Computed values

compound & space group & theory & remark & result \\
\hline
Sr5Mo2N7 & P-1 & r²SCAN+SOC & The undoped crystal's own electrons and holes change the coefficient by 10 μV/K or more up to 10¹⁸ per cm³ at 900 K, and the second set's often at heavier doping and lower temperature too. Those values hang on the gap, and on giving electrons and holes the same relaxation time. r2SCAN usually makes a gap too narrow. HSE06 gives these bands a gap of 2.09 eV; The holes are so heavy that they may hop rather than move in bands, which the calculation assumes & intrinsic carrier density at 900 K 1e+17 cm^-3 \\
CuLa$_{3}$Se$_{7}$Si & #173 & r²SCAN+SOC & - & intrinsic carrier density at 900 K 4.6e+15 cm^-3 \\
Ca$_{4}$N$_{2}$S & #63 & r²SCAN+SOC & - & intrinsic carrier density at 900 K 3e+16 cm^-3 \\
αII-vanadyl phosphate & - & r²SCAN+SOC & - & intrinsic carrier density at 900 K 8.6e+15 cm^-3 \\
Cu$_{2}$S$_{3}$Ti & #12 & HSE06+SOC & - & intrinsic carrier density at 600 K 7.8e+15 cm^-3; intrinsic carrier density at 900 K 4.5e+17 cm^-3 \\
NaAuO$_{2}$ (sodium aurate) & #63 & r²SCAN+SOC & - & intrinsic carrier density at 900 K 3.1e+16 cm^-3 \\
monoclinic barium bismuthate & #12 & r²SCAN+SOC & The undoped crystal's own electrons and holes change the coefficient by 10 μV/K or more up to 10¹⁸ per cm³ at 300 K, up to 10²⁰ at 600 K and up to 10²⁰ at 900 K, and the second set's often at heavier doping and lower temperature too. Those values, of which some even have their sign reversed, hang on the gap, and on giving electrons and holes the same relaxation time. r2SCAN usually makes a gap too narrow. HSE06 gives these bands a gap of 0.59 eV & intrinsic carrier density at room temperature 3.4e+17 cm^-3; intrinsic carrier density at 600 K 8.4e+18 cm^-3; intrinsic carrier density at 900 K 3.2e+19 cm^-3 \\
ZnIn2Te4 & I-4 & HSE06+SOC & - & intrinsic carrier density at 900 K 4e+15 cm^-3 \\
FLaTe & #194 & HSE06+SOC & - & intrinsic carrier density at 900 K 6.1e+15 cm^-3 \\
As$_{4}$GeSnZn$_{2}$ & #82 & HSE06+SOC & - & intrinsic carrier density at 600 K 2.2e+15 cm^-3; intrinsic carrier density at 900 K 7.5e+16 cm^-3 \\
Cu$_{2}$Se$_{2}$SiTe$_{2}$Zn & #42 & r²SCAN+SOC & The undoped crystal's own electrons and holes change the coefficient by 10 μV/K or more up to 10¹⁹ per cm³ at 600 K and up to 10¹⁹ at 900 K, and the second set's often at heavier doping and lower temperature too. Those values, of which some even have their sign reversed, hang on the gap, and on giving electrons and holes the same relaxation time. r2SCAN usually makes a gap too narrow. HSE06 gives these bands a gap of 0.85 eV & intrinsic carrier density at room temperature 1.7e+16 cm^-3; intrinsic carrier density at 600 K 1.1e+18 cm^-3; intrinsic carrier density at 900 K 7e+18 cm^-3 \\
half-Heusler NbRuSb & #216 & r²SCAN+SOC & The undoped crystal's own electrons and holes change the coefficient by 10 μV/K or more up to 10¹⁸ per cm³ at 600 K and up to 10¹⁹ at 900 K, and the second set's often at heavier doping and lower temperature too. Those values, of which some even have their sign reversed, hang on the gap, and on giving electrons and holes the same relaxation time. HSE06 gives these bands a gap of 1.00 eV & intrinsic carrier density at room temperature 7.4e+14 cm^-3; intrinsic carrier density at 600 K 5e+17 cm^-3; intrinsic carrier density at 900 K 6e+18 cm^-3 \\
BaCuN & #15 & r²SCAN+SOC & The undoped crystal's own electrons and holes change the coefficient by 10 μV/K or more up to 10²⁰ per cm³ at 300 K, up to 10²⁰ at 600 K and up to 10²¹ at 900 K, and the second set's often at heavier doping and lower temperature too. Those values, of which some even have their sign reversed, hang on the gap, and on giving electrons and holes the same relaxation time. r2SCAN can close a real gap. HSE06 gives these bands a gap of 0.55 eV & intrinsic carrier density at room temperature 1.6e+19 cm^-3; intrinsic carrier density at 600 K 4.7e+19 cm^-3; intrinsic carrier density at 900 K 9.2e+19 cm^-3 \\
IrSb$_{2}$ & #14 & r²SCAN+SOC & The undoped crystal's own electrons and holes change the coefficient by 10 μV/K or more up to 10¹⁸ per cm³ at 600 K and up to 10¹⁹ at 900 K, and the second set's often at heavier doping and lower temperature too. Those values hang on the gap, and on giving electrons and holes the same relaxation time. HSE06 gives these bands a gap of 0.81 eV & intrinsic carrier density at room temperature 5.5e+14 cm^-3; intrinsic carrier density at 600 K 5.8e+17 cm^-3; intrinsic carrier density at 900 K 8.1e+18 cm^-3 \\
Ag$_{2}$GeS$_{2}$Te & #44 & r²SCAN+SOC & The undoped crystal's own electrons and holes change the coefficient by 10 μV/K or more up to 10¹⁸ per cm³ at 600 K and up to 10¹⁹ at 900 K, and the second set's often at heavier doping and lower temperature too. Those values, of which some even have their sign reversed, hang on the gap, and on giving electrons and holes the same relaxation time. r2SCAN usually makes a gap too narrow. HSE06 gives these bands a gap of 0.97 eV & intrinsic carrier density at room temperature 1.5e+15 cm^-3; intrinsic carrier density at 600 K 3.9e+17 cm^-3; intrinsic carrier density at 900 K 4.1e+18 cm^-3 \\
Au$_{4}$P$_{10}$Sn & #160 & r²SCAN+SOC & The undoped crystal's own electrons and holes change the coefficient by 10 μV/K or more up to 10²⁰ per cm³ at 300 K, up to 10²⁰ at 600 K and up to 10²¹ at 900 K, and the second set's often at heavier doping and lower temperature too. Those values, of which some even have their sign reversed, hang on the overlap, and on giving electrons and holes the same relaxation time. r2SCAN can close a real gap. HSE06 gives these bands no gap & intrinsic carrier density at room temperature 1e+20 cm^-3; intrinsic carrier density at 600 K 1.1e+20 cm^-3; intrinsic carrier density at 900 K 1.3e+20 cm^-3 \\
Al$_{2}$Sn$_{2}$Sr$_{3}$ & #71 & HSE06+SOC & - & intrinsic carrier density at room temperature 1.8e+21 cm^-3; intrinsic carrier density at 600 K 1.8e+21 cm^-3; intrinsic carrier density at 900 K 1.8e+21 cm^-3 \\
BeP$_{2}$ (beryllium diphosphide) & #14 & HSE06+SOC & - & intrinsic carrier density at 900 K 2.6e+15 cm^-3 \\
chalcopyrite copper gallium diselenide & #122 & r²SCAN+SOC & The undoped crystal's own electrons and holes change the coefficient by 10 μV/K or more up to 10¹⁸ per cm³ at 600 K and up to 10¹⁹ at 900 K, and the second set's often at heavier doping and lower temperature too. Those values, of which some even have their sign reversed, hang on the gap, and on giving electrons and holes the same relaxation time. r2SCAN usually makes a gap too narrow. HSE06 gives these bands a gap of 1.30 eV & intrinsic carrier density at room temperature 8.3e+13 cm^-3; intrinsic carrier density at 600 K 6.3e+16 cm^-3; intrinsic carrier density at 900 K 8.4e+17 cm^-3 \\
Ag$_{5}$S$_{4}$Sb & #36 & HSE06+SOC & - & intrinsic carrier density at 900 K 5.4e+15 cm^-3 \\
MgGaAlTe4 & I-4 & r²SCAN+SOC & - & intrinsic carrier density at 900 K 5.8e+15 cm^-3 \\
MoO$_{6}$Rh$_{2}$ & #136 & r²SCAN+SOC & The undoped crystal's own electrons and holes change the coefficient by 10 μV/K or more up to 10²¹ per cm³ at 300 K, up to 10²¹ at 600 K and up to 10²¹ at 900 K, and the second set's often at heavier doping and lower temperature too. Those values, of which some even have their sign reversed, hang on the overlap, and on giving electrons and holes the same relaxation time. r2SCAN can close a real gap. HSE06 gives these bands a gap of 0.63 eV & intrinsic carrier density at room temperature 7.9e+20 cm^-3; intrinsic carrier density at 600 K 1.2e+21 cm^-3; intrinsic carrier density at 900 K 1.7e+21 cm^-3 \\
Cd4TeSe3 & R3m & r²SCAN+SOC & The undoped crystal's own electrons and holes change the coefficient by 10 μV/K or more up to 10¹⁹ per cm³ at 600 K and up to 10¹⁹ at 900 K, and the second set's often at heavier doping and lower temperature too. Those values, of which some even have their sign reversed, hang on the gap, and on giving electrons and holes the same relaxation time. r2SCAN usually makes a gap too narrow. HSE06 gives these bands a gap of 0.63 eV & intrinsic carrier density at room temperature 1.6e+16 cm^-3; intrinsic carrier density at 600 K 6.1e+17 cm^-3; intrinsic carrier density at 900 K 2.7e+18 cm^-3 \\
NbPt$_{2}$ScSn$_{2}$ & #31 & HSE06+SOC & - & intrinsic carrier density at 600 K 2.6e+16 cm^-3; intrinsic carrier density at 900 K 9.1e+17 cm^-3 \\
NaAsS2 & P21/c & r²SCAN+SOC & - & intrinsic carrier density at 900 K 1.6e+16 cm^-3 \\
luzonite-type In$_{0.75}$Ga$_{0.25}$As & #215 & r²SCAN+SOC & The undoped crystal's own electrons and holes change the coefficient by 10 μV/K or more up to 10¹⁸ per cm³ at 300 K, up to 10¹⁹ at 600 K and up to 10¹⁹ at 900 K, and the second set's often at heavier doping and lower temperature too. Those values, of which some even have their sign reversed, hang on the gap, and on giving electrons and holes the same relaxation time. r2SCAN usually makes a gap too narrow. HSE06 gives these bands a gap of 0.48 eV & intrinsic carrier density at room temperature 3.2e+16 cm^-3; intrinsic carrier density at 600 K 5.5e+17 cm^-3; intrinsic carrier density at 900 K 2.1e+18 cm^-3 \\
In2Se3 & Cc & r²SCAN+SOC & The undoped crystal's own electrons and holes change the coefficient by 10 μV/K or more up to 10¹⁸ per cm³ at 900 K, and the second set's often at heavier doping and lower temperature too. Those values hang on the gap, and on giving electrons and holes the same relaxation time. r2SCAN usually makes a gap too narrow. HSE06 gives these bands a gap of 1.43 eV & intrinsic carrier density at 600 K 1.4e+15 cm^-3; intrinsic carrier density at 900 K 7.8e+16 cm^-3 \\
ZnSnAs$_{2}$ (zinc tin arsenide) & #115 & HSE06+SOC & - & intrinsic carrier density at room temperature 2.5e+14 cm^-3; intrinsic carrier density at 600 K 8.8e+16 cm^-3; intrinsic carrier density at 900 K 1e+18 cm^-3 \\
LaN$_{3}$Y$_{2}$ & #12 & HSE06+SOC & - & intrinsic carrier density at 600 K 2.9e+15 cm^-3; intrinsic carrier density at 900 K 1.9e+17 cm^-3 \\
Hg5Te4S & R3m & r²SCAN+SOC & The undoped crystal's own electrons and holes change the coefficient by 10 μV/K or more up to 10¹⁹ per cm³ at 300 K, up to 10²⁰ at 600 K and up to 10²⁰ at 900 K, and the second set's often at heavier doping and lower temperature too. Those values, of which some even have their sign reversed, hang on the gap, and on giving electrons and holes the same relaxation time. r2SCAN usually makes a gap too narrow. HSE06 gives these bands no gap & intrinsic carrier density at room temperature 5.1e+18 cm^-3; intrinsic carrier density at 600 K 2.1e+19 cm^-3; intrinsic carrier density at 900 K 4.3e+19 cm^-3 \\
ZnTe (zinc telluride) & - & r²SCAN+SOC & - & intrinsic carrier density at 900 K 8.7e+14 cm^-3 \\
CdInSbSe & R3m & r²SCAN+SOC & The undoped crystal's own electrons and holes change the coefficient by 10 μV/K or more up to 10¹⁸ per cm³ at 300 K, up to 10¹⁹ at 600 K and up to 10²⁰ at 900 K, and the second set's often at heavier doping and lower temperature too. Those values, of which some even have their sign reversed, hang on the gap, and on giving electrons and holes the same relaxation time. r2SCAN usually makes a gap too narrow. HSE06 gives these bands a gap of 0.18 eV & intrinsic carrier density at room temperature 7.4e+17 cm^-3; intrinsic carrier density at 600 K 3.3e+18 cm^-3; intrinsic carrier density at 900 K 8.2e+18 cm^-3 \\